Computed values

Calculations on MoOBr2 in C2/m with DFT-LDA yield a volume of 20.1 Å³/atom.
Calculations on O1-NiO2 in #164 (uniaxial strain ε = +0.8% along [1-100]) with optB88-vdW (remark: doubtful: it relaxed to a cell whose proportions differ from the given one's by over 8%) yield a mean electron effective mass of 0.77 m_e.